First-principles data

According to DFT-r2SCAN, LaRu₂B₂ (lanthanum ruthenium boride) (Fddd, #70) has a resistivity temperature coefficient α at 300 K of 0.40 % per K, a ρ(77 K) of 7.7 μΩ·cm, a 300 K resistivity of a 8 nm line along the most conductive of the three axes of 65 μΩ·cm, an electronic mean free path λ at T = 300 K weighted by contribution to the current of 5.0 nm, a Drude relaxation time at 300 K of 11 fs and an electronic thermal conductivity κ_e at 300 K estimated using the Wiedemann-Franz law of 13 W m-1 K-1.